Calculated properties

When MgCd2ZnTe4 (R3m) (R3m order with 20% unlike pairs) is calculated with GAM (remark: doubtful: it includes the strain energy of another functional's geometry), the configurational energy relative to the ordered R3m structure containing 40% unlike pairs is 1.123 meV/atom.

We ran DFT (PBEsol) on CoGaGe (Pnma, no. 62) (-2.25% (001) biaxial strain) and found that its average volume per atom is 14.1 Å^3/atom.

We ran PBEsol+DMFT on AlCr3N2 (P6_3/mmc, no. 194) and found that its highest long-lived on-site d-electron moment in the paramagnetic (PM) phase is 2.624 μB and its largest instantaneous d-shell magnetic moment is 2.949 μB.

We ran DFT (r2SCAN) on CoIr2W (Amm2, no. 38) and found that its near-Fermi-level density of states (DOS, window half-width ≈ 0.2 eV) is 0.451 states/eV per atom, its spin polarization near E_F is 16.44 %, its highest spin moment of any atom is 1.505 μB and its energy difference ΔE with respect to the Cmcm phase is -31.55 meV/atom.

We ran DFT (r2SCAN) on Fe2Pt (Fd-3m, no. 227) (↑↑↓↓ spin order) and found that its near-Fermi-level density of states (DOS, window half-width ≈ 0.2 eV) is 0.814 states/eV per atom and its highest spin moment of any atom is 2.764 μB.

Measurements on Ba2F6Ni (I4/mmm) find an ordered moment of 1.9 μB (tetragonal, for Ni, 4.2 K). When Ba2F6Ni (I4/mmm, no. 139) is calculated with AM05+U, the highest spin moment of any atom is 1.864 μB.

When BeCu4S5 (R3m, no. 160) (-1% (11-20) biaxial strain) is calculated with PBEsol+DMFT, the highest long-lived on-site d-electron moment in the paramagnetic (PM) phase is 0.031 μB, the largest instantaneous d-shell magnetic moment is 0.561 μB and the effective mass enhancement is 1.037.

We ran M06-SX on AgAl5CuIr (P3m1, no. 156) and found that its computed bandgap is 0.00 eV.

We ran hybrid DFT (HSE06) on GaH5K2 (P4/mmm, no. 123) and found that its computed bandgap is 2.06 eV.

We ran MACE-MPA-0 (machine-learned potential) on MgGeS3 (Pnma) and found that its bulk modulus B is 55 GPa.

When HgLi2S3SeSi (Cm, no. 8) (Cm site ordering, fraction of unlike pairs = 67%) is calculated with DFT (PBEsol), the average volume per atom is 21.0 Å^3/atom.

When AlMnRuZr (F-43m, no. 216) ([001] axis strained uniaxially by -0.8%) is calculated with DFT (LDA), the average volume per atom is 14.3 Å^3/atom.

We ran MACE-MPA-0 (machine-learned potential) on Co3GaC (Pm-3m) (remark: without LO-TO splitting) and found that its maximum zone-center phonon frequency (no LO-TO splitting) is 563 cm⁻¹.

We ran DFT (PBEsol) on CoGe3Mn3Ru (P6_322, no. 182) and found that its near-Fermi-level density of states (DOS, window half-width ≈ 0.4 eV) is 0.879 states/eV per atom, its spin polarization near E_F is -35.35 % and its highest spin moment of any atom is 3.008 μB.

We ran hybrid DFT (HSE06) on Y3O4At (P4/mmm) and found that its computed minimum direct band gap is 3.155 eV and its median photon energy of the optical transitions is 8.426 eV.

We ran r²SCAN+D3(BJ) on S5TaTe3W3 (P3m1, no. 156) (-2.25% (0001) biaxial strain) and found that its near-Fermi-level density of states (DOS, window half-width ≈ 0.4 eV) is 0.220 states/eV per atom, its strain energy E_s is 16.50 meV/atom and its mean in-plane stress σ_∥ (positive = tensile) is -5.834 GPa.

We ran DFT (r2SCAN) on Pd2Zn3 (P-3m1, no. 164) and found that its E_f is -0.38 eV per atom.

When Br6CaInPbTl (R3, no. 146) is calculated with DFT (PBEsol), the E_f is -1.27 eV per atom.

We ran DFT (PBEsol) on AsInS2 (R3m, no. 160) and found that its frequency of the lowest Γ-point optical mode (negative values denote imaginary frequencies) is 59.24 cm⁻¹.

When FeN (I4/mmm, no. 139) is calculated with r²SCAN+SOC, the near-Fermi-level density of states (DOS, window half-width ≈ 0.4 eV) is 0.822 states/eV per atom, the highest spin moment of any atom is 2.793 μB and the largest single-atom μ_orb (magnitude) is 0.043 μB.

When MoO6TaV (P4_2nm, no. 102) is calculated with WC (remark: not the ground state; doubtful), the computed bandgap is 0.00 eV.

When InLi7 (P-1, no. 2) is calculated with DFT (r2SCAN), the average volume per atom is 19.3 Å^3/atom.

When AlFe2GaRh2Ti2 (P-4m2, no. 115) (applied [100]–[001] shear of +4.5%) is calculated with HISS, the computed bandgap is 1.36 eV.

We ran WC on Al8Cu (I4/mmm, no. 139) and found that its average volume per atom is 15.6 Å^3/atom.

When NiTi8 (I4/mmm, no. 139) is calculated with DFT (r2SCAN), the near-Fermi-level density of states (DOS, window half-width ≈ 0.2 eV) is 1.656 states/eV per atom.

We ran MN15-L on Ag3V (P6_3/mmc, no. 194) and found that its net magnetization is 0.00 Bohr magnetons per atom.

We ran MACE-MPA-0 (machine-learned potential) on AgAlMo3Ru3 (Pmm2, no. 25) (applied [010]–[001] shear of +1.5%) and found that its strain energy E_s is 0.406 meV/atom and its shearing stress (τ) is 0.583 GPa.

When Pt4Co2PdNi (Amm2) is calculated with EAM (force field) (remark: without LO-TO splitting), the maximum zone-center phonon frequency (no LO-TO splitting) is 235 cm⁻¹.

When COTe (R3m) (-1% uniaxial strain along [11-20]) is calculated with vdW-DF-cx (remark: doubtful), the electron effective mass is 1.15 m_e.

We ran SOGGA on IrMoNi (P2_1/m, no. 11) (-0.5% (001) biaxial strain) and found that its near-Fermi-level density of states (DOS, window half-width ≈ 0.2 eV) is 0.762 states/eV per atom.

When Au7Mn (Fm-3m, no. 225) (lattice parameters set to MnRh7 values) is calculated with DFT (r2SCAN), the near-Fermi-level density of states (DOS, window half-width ≈ 0.4 eV) is 0.347 states/eV per atom and the highest spin moment of any atom is 4.128 μB.

We ran hybrid DFT (HSE06) on NaO8P3 (C2/m, no. 12) ([001] axis strained uniaxially by -2%) and found that its computed minimum direct band gap is 6.943 eV.